Simulation summary

A-type lanthanum oxide, N$_\text{O}$–Zr$_\text{La}$ center, charge -2, at a 6-fold site of O, Cs symmetry by PBEsol at r2SCAN's lattice -> bond length N-Zr (at the defect) 2.079 Å